Simulation summary

| Formula | Symmetry | Case | Functional | Remark | Formation energy [eV] |
|---|---|---|---|---|---|
| ordered LuSi$_{2}$Ta$_{0.5}$Nb$_{0.5}$O$_{8}$ | P$\bar{4}$m2, tetragonal | Vac$_{\mathrm{O}}$ (q = 0) (site 2 of 4), pure-element reservoirs, 24-atom supercell | rSCAN | doubtful: it includes the strain energy of another functional's geometry | 5.93 |
| AlGaN2 | P3m1 | neutral Ga-on-Al antisite (site 1 of 2), 32-atom cell, from the pure elements | RPBE | doubtful: it includes the strain energy of another functional's geometry | 1.99 |
| MoSSe | P3m1, trigonal | Vac$_{\mathrm{S}}$ (q = 0) (site 4 of 4), pure-element reservoirs, 36-atom supercell | DFT-LDA | doubtful: it includes the strain energy of another functional's geometry | 3.49 |
| chalcopyrite-type ZnSiP$_{2}$ | - | P$_{\mathrm{Zn}}$ (q = 0), pure-element reservoirs, 32-atom supercell | BLYP+D3(BJ) | doubtful | 3.28 |
| ordered Hg$_{0.4}$Zn$_{0.6}$S | Cm, monoclinic | Vac$_{\mathrm{S}}$ (q = 0) (site 3 of 5), pure-element reservoirs, 30-atom supercell | DFT (PBEsol) | - | 3.76 |
| α-Ga$_{4}$GeO$_{8}$ | - | Vac$_{\mathrm{O}}$ (q = 0) (next to 1 Ga and 2 Ge), pure-element reservoirs, 26-atom supercell | MACE-MPA-0 (machine-learned potential) | - | 4.48 |
| ordered InP$_{0.6}$Sb$_{0.4}$ | Cm, monoclinic | Vac$_{\mathrm{P}}$ (q = 0) (site 3 of 3), pure-element reservoirs, 30-atom supercell | DFT (PBEsol) | doubtful | 2.12 |
| Cs$_{2}$SnBrI$_{5}$ | I4mm, tetragonal | Vac$_{\mathrm{Cs}}$ (q = 0), pure-element reservoirs, 36-atom supercell | AM05 | doubtful: it includes the strain energy of another functional's geometry | 4.06 |
| Si$_{6}$Ge$_{5}$C | Cm, monoclinic | He$_{\mathrm{i}}$ (q = 0), pure-element reservoirs, 36-atom supercell | DFT (r2SCAN) | - | 1.24 |
| kesterite-type Cu$_{2}$ZnGeSe$_{4}$ | - | Cu$_{\mathrm{Ge}}$ (q = 0), pure-element reservoirs, 32-atom supercell | DFT-LDA | - | 0.76 |
| ordered RuGe$_{0.25}$Si$_{0.75}$ | R3, rhombohedral | Ge$_{\mathrm{Si}}$ (q = 0), pure-element reservoirs, 32-atom supercell | DFT (PBE) | doubtful: it includes the strain energy of another functional's geometry | 0.85 |
| MoSi$_{4}$C$_{5}$ | R3m, rhombohedral | C$_{\mathrm{Si}}$ (q = 0) (site 4 of 4), pure-element reservoirs, 40-atom supercell | DFT (PBEsol) | - | 3.54 |